First-principles data

[DFT (LDA)] Pt3SO5 (R3) (remark: doubtful: it includes the strain energy of another functional's geometry): E_form = -0.71 eV/atom
[DFT-PBEsol] Na5Li3S4 (Pm): E_form = -1.14 eV/atom
[DFT-PBEsol] MgZrSb (P4/nmm): E_form = -0.59 eV/atom
[DFT-r2SCAN] CdZn3W4O16 (P2): E_form = -2.11 eV/atom
[DFT-r2SCAN] YPt2Zn (I4/mmm): E_form = -0.92 eV/atom
[DFT-HSE06] Ga3AlNAs3 (P3m1): E_form = -0.25 eV/atom
[DFT-r2SCAN] CaCdAg4 (F-43m): E_form = -0.19 eV/atom
[OFR2] Ti2WRh (P4/mmm): E_form = -0.46 eV/atom
[DFT-PBEsol] Sc2InAl2N5 (R-3m): E_form = -1.25 eV/atom
[optB88-vdW] YTlSe2 (P6_3/mmc) (remark: doubtful: it includes the strain energy of another functional's geometry): E_form = -1.55 eV/atom
[rVV10] AsPS3 (Pc): E_form = -0.26 eV/atom
[DFT-HSE06] NaAlPH (P63mc): E_form = -0.55 eV/atom
[AM05] CaCuSi2 (P6_3/mmc): E_form = -0.30 eV/atom
[DFT-HSE06] Zr2TiV3O2 (Imm2): E_form = -1.21 eV/atom
[LAK] Al2InGaTe2SeS (Cm) (remark: doubtful: it includes the strain energy of another functional's geometry): E_form = -0.61 eV/atom
[SCAN] SnGe12Si3 (P3m1): E_form = 0.05 eV/atom
[PET-OMat-S (machine-learned potential)] Cs2GeCl5Br (I4mm): E_form = -1.55 eV/atom
[DFT-HSE06] TiW2Co (Imm2): E_form = 0.02 eV/atom
[DFT-r2SCAN] Al2SiS (I-42d): E_form = -0.45 eV/atom
[OFR2] RuNiP (P-62m) (remark: doubtful: it includes the strain energy of another functional's geometry): E_form = -0.46 eV/atom
[MACE-MPA-0 (machine-learned potential)] LaOsH6 (R-3m) (remark: doubtful: it relaxed to a cell whose proportions differ from the given one's by over 8%): E_form = -0.32 eV/atom
[DFT-PBEsol] BiInO3 (R3c): E_form = -1.43 eV/atom
[DFT-PBEsol] MoF3 (molybdenum trifluoride) (R-3c) (remark: not the ground state): E_form = -2.14 eV/atom
[r2SCAN+D3(BJ)+SOC] TiAl5 (Cm): E_form = -0.17 eV/atom